Simulation summary

β-Si3N4, magnesium-on-silicon substitution next to a magnesium-on-silicon substitution, charge -2, atom: N with 1 N at 1.58 Å, 1 Si at 1.76 Å and 2 Mg at 2.03 to 2.04 Å, 2.0 Å from the defect by r2SCAN -> N Bader charge q (ground state) -1.47 e, Bader charge difference Δq of N (defective minus pristine crystal) 0.84 e
AlN, germanium-on-aluminum substitution next to a hafnium-on-aluminum substitution, charge 0, atom: N with 3 Al at 1.80 to 2.00 Å and 1 Hf at 2.00 Å, 2.0 Å from the defect by r2SCAN -> N Bader charge q (ground state) -2.17 e, Bader charge difference Δq of N (defective minus pristine crystal) 0.24 e
GaN, rhenium-on-gallium substitution, in the q = 0 charge state by r2SCAN -> N Bader charge averaged over 3 atoms located 2.0 Å from the center of the defect -1.52 e, Q_N (Bader, single atom at r = 2.1 Å from the defect centre) -1.52 e, Q_N (Bader, single atom at r = 3.0 Å from the defect centre) -1.61 e, Ga Bader charge averaged over 3 atoms located 3.1 Å from the center of the defect 1.61 e, Ga Bader charge averaged over 6 atoms located 3.2 Å from the center of the defect 1.60 e, Ga Bader charge averaged over 2 atoms located 3.3 Å from the center of the defect 1.61 e